Simulation summary

B2GP-PLYP-D3(BJ)//ωB97X-D3(BJ) predicts that the gas-phase DEA reaction HfFCl3 + e⁻ → HfFCl2⁻ + Cl (remark: not checked against measurements) has a thermochemical threshold at 0 K of 3.94 eV.
B2GP-PLYP-D3(BJ)//ωB97X-D3(BJ) predicts that the gas-phase dissociative ionization e⁻ + InCl2(dmae) → InCl2 + dmae⁺ (rearranged) + 2 e⁻ (dmae: 2-dimethylaminoethoxo) (remark: not checked against measurements) has a thermochemical threshold at 0 K of 8.90 eV.
PBE0-D3(BJ)//ωB97X-D3(BJ) gives the gas-phase dissociative electron attachment e⁻ + SiF3Cl → SiF2Cl⁻ + F (remark: not checked against measurements) a thermochemical threshold at 0 K of 4.10 eV.
ωB97M-V//ωB97X-D3(BJ) gives the gas-phase dissociative ionization e⁻ + pyridine → C5H4N⁺ (SMILES [c]1ccncc1) + H + 2 e⁻ a thermochemical threshold at 0 K of 13.20 eV.
ωB97M-V//ωB97X-D3(BJ) predicts that gas-phase dissociative attachment (e + GeCl(OH)2 → OH + GeCl(OH)⁻) (remark: not checked against measurements) has a thermochemical threshold at 0 K of 1.26 eV.
r2SCAN-D4//ωB97X-D3(BJ) gives the gas-phase dissociative ionization e⁻ + V(O)Me2 → VMe2 + O⁺ + 2 e⁻ (remark: not checked against measurements) a thermochemical threshold at 0 K of 20.56 eV.
B2GP-PLYP-D3(BJ)//ωB97X-D3(BJ) gives SiH3CHCH2SiH3⁺ formation from gas-phase (CH2SiH3)2 (e⁻ + (CH2SiH3)2 → SiH3CHCH2SiH3⁺ + H + 2e⁻) (parent molecule: 1,4-disilabutane) (remark: not checked against measurements) a thermochemical threshold at 0 K of 10.87 eV.
CCSD(T)//ωB97X-D3(BJ) predicts that the dissociative (e,2e) reaction of gas-phase RhHCl2 leading to neutral RhHCl and the Cl⁺ ion (remark: not checked against measurements; a ground state's spin is unsure) has a thermochemical threshold at 0 K of 15.86 eV.
CCSD(T)//ωB97X-D3(BJ) gives the gas-phase ion-pair formation e⁻ + α-terpinene → C10H15⁺ (SMILES C[C](C)C1=CC=C(C)CC1) + H⁻ + e⁻ (parent molecule: 1-isopropyl-4-methyl-1,3-cyclohexadiene) (remark: not checked against measurements) a thermochemical threshold at 0 K of 8.83 eV.
CCSD(T)//ωB97X-D3(BJ) gives the gas-phase dissociative electron attachment e⁻ + tBuF → tBu⁻ + F (parent molecule: tert-butyl fluoride) (remark: not checked against measurements) a thermochemical threshold at 0 K of 4.99 eV.
ωB97M-V//ωB97X-D3(BJ) predicts that the gas-phase dissociative electron attachment e⁻ + AlPhCl → AlCl⁻ + Ph (remark: not checked against measurements) has a thermochemical threshold at 0 K of 1.73 eV.
ωB97M-V//ωB97X-D3(BJ) gives the gas-phase dissociative electron attachment e⁻ + HCOOMe → O2CH + CH3⁻ (parent molecule: methyl formate) (remark: not checked against measurements) a thermochemical threshold at 0 K of 3.81 eV.
r2SCAN-D4//ωB97X-D3(BJ) gives GeI3⁺ formation from gas-phase GeFI3 (e⁻ + GeFI3 → GeI3⁺ + F + 2e⁻) (remark: not checked against measurements) a thermochemical threshold at 0 K of 12.35 eV.
ωB97M-V//ωB97X-D3(BJ) predicts that the gas-phase dissociative electron attachment e⁻ + Al(NEt2) → Al⁻ + NEt2 (remark: not checked against measurements) has a thermochemical threshold at 0 K of 3.42 eV.
ωB97M-V//ωB97X-D3(BJ) gives the gas-phase dissociative ionization e⁻ + SeH(NEtMe) → Se(NEtMe) + H⁺ + 2 e⁻ (remark: not checked against measurements) a thermochemical threshold at 0 K of 16.17 eV.
ωB97M-V//ωB97X-D3(BJ) gives the gas-phase dissociative ionization e⁻ + HfMe(NMe2) → HfMe⁺ + NMe2 + 2 e⁻ (remark: not checked against measurements; the spin-orbit correction may lower a closed shell slightly too much; spin-contaminated) a thermochemical threshold at 0 K of 10.30 eV.